Computed values

1. a single Ni adatom on bare GaN(10-10): HSE06//r2SCAN+rVV10 (remark: the same calculation in r2SCAN+rVV10 missed its lab check on barriers; functionals disagree on its spin) hopping diffusion barrier in the second easiest direction 1.345 eV
2. single Ir adatom on clean InAs(110): r2SCAN+rVV10 (remark: this method missed its lab check on barriers; the adatom is metastable, as it's lower once it enters or rearranges the surface; it may sink or react before it hops; it lies within the top layers, so is no ordinary adatom) hopping diffusion barrier in the second easiest direction 1.753 eV
3. a single Mo adatom on Co(10-10): RPBE (remark: the same calculation in r2SCAN+rVV10 missed its lab check on barriers; functionals disagree on its spin) hopping diffusion barrier in the second easiest direction 1.177 eV, barrier for exchange with a surface atom 0.892 eV
4. single Pt adatom on clean AlN(10-10): r2SCAN+rVV10 (remark: this method missed its lab check on barriers; the program warned about an electronic state) hopping diffusion barrier in the second easiest direction 1.625 eV
5. lone Ta adatom on TiN(111) with a complete NH adlayer where the next N atoms would sit: r2SCAN+rVV10 (remark: this method missed its lab check on barriers; the adatom is metastable, as it's lower once it enters or rearranges the surface; it may sink or react before it hops; it has partly or wholly broken a bond of the surface; an idealized termination) hopping diffusion barrier in the second easiest direction 1.720 eV
6. single rhodium adatom on the (110) surface of molybdenum with half a monolayer of oxygen ordered (2×1) in threefold hollow sites: r2SCAN+rVV10 (remark: this method missed its lab check on barriers; the adatom is metastable, as it's lower once it enters or rearranges the surface; a lower route may have been missed) hopping diffusion barrier in the second easiest direction 1.681 eV